Computed values

* intermetallic Ir<sub>2</sub>RhCo<sub>4</sub>Ni (P4/mmm), neutral Rh antisite on the Ir site (next to 8 Co and 4 Ni), supercell size: 32 atoms: PBEsol mean outward shift of the defect site's first shell of neighbours 0.005 Å, largest shift of a host atom 0.013 Å
* Ni3Pt3Al2 (Fmmm): PET-OMat-S (machine-learned potential) shear modulus (Hill average) 83.96 GPa, Young's modulus (Hill average) 220.6 GPa, Poisson's ratio (Hill average) 0.314, longitudinal speed of sound in a polycrystal 4.921 km/s, transverse speed of sound in a polycrystal 2.565 km/s, elastic Debye temperature 361.0 K
* DyAl, (110) film, about 10 Å thick, with Lu for the outermost Dy: r²SCAN work function 3.6 eV
* intermetallic Ta<sub>8</sub>Ni (I4/mmm): SevenNet-l3i5 (machine-learned potential) shear modulus (Hill average) 37.06 GPa, Young's modulus (Hill average) 105.2 GPa, elastic constant C11 253.1 GPa, elastic constant C12 196.7 GPa, elastic constant C13 197.4 GPa, elastic constant C33 276.6 GPa
* intermetallic Zr<sub>4</sub>AgZn (P4/mmm): LDA (remark: doubtful: it includes the strain energy of another functional's geometry) energy of formation -0.1 eV/atom
* Cu<sub>3</sub>AsS<sub>4</sub> (P-43m), Mg on the As site, on 1 of 4 sublattice sites: PBEsol substitution energy -2.0 eV
* niobium cobalt phosphide NbCoP (Pnma), (100)-oriented surface, d<sub>slab</sub> = 6.1 Å: r²SCAN density of states within about 0.2 eV of the Fermi level 0.819 states/eV per atom
* intermetallic Ti<sub>6</sub>CoCu<sub>5</sub> (C2/m), (001)-oriented surface, d<sub>slab</sub> = 12.6 Å: r²SCAN density of states within about 0.2 eV of the Fermi level 0.796 states/eV per atom, spin polarisation near the Fermi level 29.33 %, largest spin moment on one atom 1.519 μB
* Ni<sub>2</sub>SiO<sub>4</sub> spinel: LDA net moment 0.6 μB/atom
* RuOs<sub>3</sub>Te<sub>4</sub>Se<sub>4</sub> (C2/m): PBEsol energy of mixing from OsTeSe and RuTeSe in the P2/m structure 0.043 meV/atom
* intermetallic Fe<sub>4</sub>Pt<sub>5</sub>Ni (P4/mmm), Mn on the Pt site (site 3 of 3), 20% Mn doping: r²SCAN density of states within about 0.4 eV of the Fermi level 0.720 states/eV per atom, spin polarisation near the Fermi level -55.59 %, net spin moment of the cell 18.35 μB, largest spin moment on one atom 3.608 μB
* cobalt aluminum germanide CoAl<sub>6</sub>Ge<sub>2</sub> (P-62m): r²SCAN volume 16 Å³/atom
* Mo2WPt6Ni3 (Cmmm): PBEsol energy of formation -0.2 eV/atom
* Ga<sub>4</sub>Al<sub>3</sub>InAs<sub>4</sub>Sb<sub>4</sub> (Cm): vdW-DF-C09 (remark: doubtful: it includes the strain energy of another functional's geometry) energy of formation 0.0 eV/atom
* yttrium neptunium antimonide YNp<sub>3</sub>Sb<sub>4</sub> (Pm-3m): HSE06 net moment 1.5 μB/atom
* intermetallic BaMg<sub>2</sub>AgZn (I4mm), (100)-oriented surface, d<sub>slab</sub> = 4.6 Å: HSE06 (remark: doubtful: it includes the strain energy of another functional's geometry) surface energy 0.6 J/m2
* Zr3SnO8 (Immm): r2SCAN+rVV10 calculated band gap 3.2 eV
* yttrium platinum arsenide Y<sub>2</sub>PtAs<sub>2</sub>, slab cut parallel to the (11-20) plane, roughly 8 angstroms thick, using the ordered phase's crystallographic axes: HISS (remark: doubtful: this k-mesh is coarse for a metal) electron affinity 3.6 eV
* WCo (R-3m), (10-10) surface, 5.4 Å film: r²SCAN surface energy 2.8 J/m2
* intermetallic Ag<sub>4</sub>CuIn (P4/mmm), (110)-oriented surface, d<sub>slab</sub> = 8.4 Å: r²SCAN work function 4.3 eV
* intermetallic TaW<sub>2</sub>Mo<sub>5</sub> (I4/mmm): PBEsol density of states within about 0.4 eV of the Fermi level 0.488 states/eV per atom
* magnesium ruthenium arsenide MgRuAs (P4/nmm), Co on the Ru site, on 1 of 8 sublattice sites: r²SCAN substitution energy 0.5 eV
* Cu5SbAs2Se8 (P1), close pair: PET-OMAD-S (machine-learned potential) interaction energy of the pair (negative for attraction) -0.843 eV
* sodium palladium hydride Na<sub>2</sub>PdH<sub>4</sub> (I4/mmm), Ag on the Pd site, on 1 of 4 sublattice sites: HSE06 (remark: doubtful: it includes the strain energy of another functional's geometry) substitution energy 3.2 eV
* intermetallic InBi (P-6m2): r2SCAN+SOC calculated band gap 0.0 eV
* In7GaAs4Sb4 (Pm), Se substituting for As (site 4 of 4), 1 in 8: LDA (remark: doubtful: it includes the strain energy of another functional's geometry) substitution energy -0.4 eV
* Be4Si3CN8 (C2): PBEsol volume 8 Å³/atom
* Cs2As2P (Fmmm): PET-OMat-S (machine-learned potential) (remark: doubtful: the cell and its end members may not have kept one structure) energy of mixing from Cs2As3 and Cs2P3 in the Fmmm structure 18.50 meV/atom
* intermetallic Ti<sub>3</sub>Ni<sub>5</sub> (P4/mmm), (110)-oriented surface, d<sub>slab</sub> = 8.7 Å: r2SCAN+rVV10 density of states within about 0.2 eV of the Fermi level 0.767 states/eV per atom
* intermetallic Nb<sub>4</sub>CoAg<sub>2</sub> (Cmmm): PET-OMat-S (machine-learned potential) energy of formation 0.2 eV/atom
* In<sub>4</sub>GaAs<sub>2</sub>Sb<sub>3</sub> (Imm2), (100)-oriented surface, d<sub>slab</sub> = 8.9 Å: HISS calculated band gap 1.4 eV
* intermetallic Ti<sub>2</sub>RuNi<sub>2</sub>Al<sub>5</sub> (P4/mmm): MACE-MPA-0 (machine-learned potential) elastic constant C44 109.2 GPa, Poisson's ratio (Hill average) 0.267, longitudinal speed of sound in a polycrystal 6.927 km/s, transverse speed of sound in a polycrystal 3.903 km/s, elastic Debye temperature 534.9 K